According to DFT (PBEsol), TiNiAl4 [F222] has an atomic volume of 14.7 Å3/atom. At the PET-OMAD-S (machine-learned potential) level, Au4Pb [No. 87] shows an atomic volume of 19.3 Å3/atom. According to r2SCAN meta-GGA, CdGa3 [No. 65] (-2% strain applied along the [010] axis) has an atomic volume of 19.0 Å3/atom. According to DFT (PBEsol), ZrTaNb [P3m1] (-2.4% biaxial strain in the (0001) plane) has an atomic volume of 18.5 Å3/atom. At the r2SCAN meta-GGA level, Ba2TiRuO6 [No. 123] (P4/mmm ordering, 67% unlike pairs) shows an atomic volume of 12.7 Å3/atom. At the SevenNet-l3i5 (machine-learned potential) level, InGa3N3Sb [No. 8] shows an atomic volume of 19.1 Å3/atom. At the SG4 level, Ru4AuGa5 [No. 123] shows an atomic volume of 13.9 Å3/atom. At the PET-OMat-S (machine-learned potential) level, Zn4S2SeTe [No. 160] shows an atomic volume of 19.0 Å3/atom. According to r2SCAN meta-GGA, MgCdCu2Te4 [No. 119] has an atomic volume of 24.0 Å3/atom. According to PET-OMat-S (machine-learned potential), V2W7 [No. 164] has an atomic volume of 15.6 Å3/atom. At the DFT (PBEsol) level, InAl4N2As3 [R3m] shows an atomic volume of 18.3 Å3/atom. According to DFT (PBEsol), CrAu3 [No. 194] (↑↑ spin arrangement) has an atomic volume of 16.5 Å3/atom.